First-principles data

A neutral missing Pt atom (site 4 of 5) in tetragonal MgHfPt14 (space group P4/mmm, no. 123) (cell size N_atoms = 32) was studied in MGGAC, where its DOS near E_F (about ±0.4 eV) equals 0.896 states/eV per atom.
Within optPBE-vdW, AuBi2As (space group R3m) is found to have a DOS near E_F (about ±0.4 eV) of 0.436 states/eV per atom.
Within HSE06, Ni substituting for Pd in YPt5Pd2 (space group Pbam) (1 in 8) is found to have a DOS near E_F (about ±0.4 eV) of 0.571 states/eV per atom, a spin polarization near the Fermi level of -6.33 %, a net spin magnetisation per cell of 2.516 μB and a largest on-site spin moment of 1.511 μB.
Within HSE06, cubic Rh3Ni (space group Pm-3m, no. 221) (remark: doubtful: the cell isn't fully relaxed) is found to have a DOS near E_F (about ±0.4 eV) of 0.703 states/eV per atom, a spin polarization near the Fermi level of -18.71 % and a largest on-site spin moment of 1.139 μB.
Within HSE06, Cd substituting for In (site 2 of 4) in In4GaAlSb6 (space group C2) (1 in 12) is found to have a DOS near E_F (about ±0.4 eV) of 0.334 states/eV per atom.
Within HSE03, tetragonal La2YRh4Sb3 (space group P-4m2, no. 115) is found to have a DOS near E_F (about ±0.4 eV) of 0.604 states/eV per atom.
cubic Sc4Ru7Ge6 (space group Im-3m, no. 229) was studied in PBEsol, where its DOS near E_F (about ±0.4 eV) equals 0.742 states/eV per atom.
A neutral missing Cu atom in rhombohedral Mg2NiCu3 (space group R-3m, no. 166) (cell size N_atoms = 24) was studied in rMS-RPBEl, where its DOS near E_F (about ±0.4 eV) equals 0.424 states/eV per atom.